First-principles data

Ba1 F6 Sn1 (space group Fm-3m, no. 225)
functional: hybrid DFT (HSE06)
calculated minimum direct energy gap: 8.136 eV

Ge4 Ni1 Pd3 (space group Pm, no. 6)
functional: DFT (r2SCAN)
a-axis length: 5.710 Å
b: 3.503 Å
c lattice constant: 6.179 Å

Al2 Fe1 Mn1 (space group I-4m2, no. 119), (100) surface plane, 7.2 Å thick film
functional: DFT (r2SCAN)
mean density of states in a window of roughly ±0.2 eV centred on E_F: 0.421 states/eV per atom
spin polarization near the Fermi level: -28.25 %
max. atomic spin moment m_s: 3.754 μ_B

Ca1 Cd1 H1 P1 (space group P6₃mc, no. 186), (11-20) surface plane, 4.2 Å thick film
functional: hybrid DFT (HSE06)
γ_surf: 0.64 J/m^2

Ga1 Ir1 Mg1 Ti1 (space group F-43m, no. 216)
functional: DFT (r2SCAN)
remark: doubtful
electron band mass: 1.30 mₑ

RhPd14Ag (space group Amm2), neutral Ag-on-Pd antisite (site 3 of 7), 48-atom cell, from the pure elements
functional: optPBE-vdW
remark: doubtful: it includes the strain energy of another functional's geometry
E_f: 0.05 eV

chalcopyrite CuInTe₂, molybdenum replacing copper (Mo_Cu), substitution level 1/8
functional: PBEsol+DMFT
largest paramagnetic-state d-shell local moment at long times: 0.943 μ_B
largest equal-time local magnetic moment of any d shell: 1.901 μ_B

Ag2 Cu1 Mg1 (space group I4/mmm, no. 139)
functional: r2SCAN+D3(BJ)
formation energy from the elements: -0.05 eV atom⁻¹

Cu1 Hf6 Te2, (10-10)-oriented slab, thickness ≈ 13 Å, indices referred to the ordered cell, Ti substituted for the outermost Hf
functional: DFT (r2SCAN)
remark: doubtful: the cells may be in different spin or electronic states, so their differences needn't come from the stated change
mean density of states in a window of roughly ±0.2 eV centred on E_F: 0.612 states/eV per atom

Pt2Cu3Al2 (space group R3m)
functional: DFT (r2SCAN)
mean density of states in a window of roughly ±0.2 eV centred on E_F: 0.413 states/eV per atom

Ba4 Br2 C2 Cl1 I1 N4 (space group P1, no. 1)
functional: PET-MAD-S 1.6 (machine-learned potential)
cell volume per atom: 27.2 Å3/atom

B1 Cu1 O2 (space group I-42d, no. 122)
functional: hybrid DFT (HSE06)
a-axis length: 4.342 Å
c lattice constant: 6.815 Å
volumetric mass density: 5.499 g/cm3
nearest-neighbor distance averaged over all atoms: 1.647 Å
min. internuclear distance: 1.488 Å

Ge1 Si4 Sn3 (space group Cmm2, no. 35), neutral vacant silicon site (Vac_Si) (next to 1 Ge, 2 Si and 1 Sn), 32-atom cell, chemical potentials of the pure elements
functional: hybrid DFT (HSE06)
remark: doubtful: it includes the strain energy of another functional's geometry
E_f: 1.74 eV

Mo1 Rh5 V4 (space group P4/mmm, no. 123)
functional: AM05
remark: doubtful: it includes the strain energy of another functional's geometry
formation energy from the elements: -0.33 eV atom⁻¹

Fe2 Te1 (space group P-3m1, no. 164), indium replacing iron (In_Fe) (10-fold site), substitution level 1/16
functional: PBEsol+DMFT
largest paramagnetic-state d-shell local moment at long times: 2.442 μ_B
largest equal-time local magnetic moment of any d shell: 2.683 μ_B

Hf3 S5 Te1 (space group P31m, no. 157), freestanding sheet, 1L nanosheet
functional: HSE06+D3
VBM depth below vacuum: 6.39 eV

pyrite-type PbO₂ (space group Pa-3, no. 205), chromium replacing lead (Cr_Pb), substitution level 1/8
functional: PBEsol+DMFT
largest paramagnetic-state d-shell local moment at long times: 2.017 μ_B
largest equal-time local magnetic moment of any d shell: 2.379 μ_B

inverse Heusler Mn2FeAl (space group F-43m), (110) surface, 6.0 Å film
functional: DFT (r2SCAN)
remark: doubtful
γ_surf: 1.65 J/m^2

LaSc3H4I8 (space group Imm2)
functional: B3LYP
remark: doubtful: it includes the strain energy of another functional's geometry
energy relative to the composition-weighted average of LaHI₂ and ScHI₂ in their P63/mmc forms: 27.34 meV atom⁻¹

Ga2 Se1 Te2 (space group Cm, no. 8), bismuth replacing tellurium (Bi_Te), substitution level 1/14
functional: DFT (PBEsol)
ΔE_sub: 1.16 eV

Cu1 Fe1 O1 (space group P4/nmm, no. 129), freestanding sheet, 1L nanosheet
functional: rVV10
remark: not the ground state
mean density of states in a window of roughly ±0.2 eV centred on E_F: 0.804 states/eV per atom
spin polarization near the Fermi level: -53.15 %
max. atomic spin moment m_s: 2.902 μ_B

Ga5 P4 Sb1 (space group I-4, no. 82), (100) surface plane, 8.8 Å thick film
functional: hybrid DFT (HSE06)
CBM depth below vacuum: 3.40 eV

K1 Na2 P1 (space group Pmmn, no. 59)
functional: DFT (PBEsol)
cell volume per atom: 27.5 Å3/atom

Mo1 Ta7 (space group I4/mmm, no. 139)
functional: hybrid DFT (HSE06)
calculated E_g: 0.00 eV